HfPtGe in Pnma was studied in DFT-HSE06 (remark: doubtful: it includes the strain energy of another functional's geometry), where its energy relative to the F-43m structure equals 77.28 meV/atom. Within vdW-DF3-opt1, CuInSn in P4/nmm (remark: doubtful: it includes the strain energy of another functional's geometry) is found to have an energy relative to the F-43m structure of 4.71 meV/atom.